Simulation summary

formula & space group & theory & surface energy σ [J/m2] \\
\hline
Hf$_4$N$_3$(10$\bar{1}$4) surface & R3m, rhombohedral & r²SCAN & 2.0 \\
Sr$_3$B$_2$S$_6$(110) surface & C2/c, monoclinic & r²SCAN & 0.4 \\
rock-salt InSb(210) surface & Fm$\bar{3}$m, cubic & r2SCAN+rVV10 & 0.6 \\
ZrGeO$_3$(0001) surface & R$\bar{3}$, rhombohedral & r2SCAN+rVV10 & 0.1 \\